DFT results

1. Fe₃NiB₄ (space group Imm2, no. 44), +2.4% biaxial strain in the (010) plane: PBEsol magnetic moment per atom 0.43 Bohr magnetons per atom